- aqueous conversion of [Ce(C6H5O2)(H2O)7]²⁺ (capped square antiprismatic, doublet, ligand bound by 1 phenolic O and 1 phenolic OH, protonated at coordinated phenolic O) to [Ce(C6H5O2)(H2O)6]²⁺ (square antiprismatic, doublet, ligand bound by 1 phenolic O and 1 phenolic OH, protonated at coordinated phenolic O), balanced by liquid water; ligand, in any protonation state: catecholate: ωB97M-V/SMD//B3LYP-D4 with no outer waters (remark: not checked against measurements) ΔG⦵ at 25 °C -4.3 kJ/mol
- Ru(0001)-(2×2) with 0.25 ML of O in hcp sites, O atom (in CH3O3S; bonded to S, and to Ru of the surface; one of 3 alike) of reacted MeSO3H (split into CH3O3S (on Ru) and H (on O)), adsorption density 0.99 nm⁻²: r2SCAN+rVV10 (remark: other products may be lower) r(O-S) 1.47 Å, O–Ru(surf) bond length 2.19 Å, height above the topmost non-hydrogen atom of the adsorbate-free surface 1.0 Å
- m-Hf0.25Zr0.75O2 (P21/c), zero external stress, random alloy modelled by one Zr24Hf8O64 SQS: r2SCAN (remark: not checked against measurements) average high-frequency dielectric constant ε∞ 4.78
- hexagonal Pd2Si in P-62m, O interstitial defect (O_{i}), 1 bar O2 atmosphere, in the absence of compound formation: r2SCAN (remark: not checked against measurements; beyond the dilute limit, so only a formal value) log10 of the oxygen solubility (atoms per host atom) at 100 °C 3.6, log10 of the oxygen solubility (atoms per host atom) at 400 °C 0.2, log10 of the oxygen solubility (atoms per host atom) at 800 °C -1.3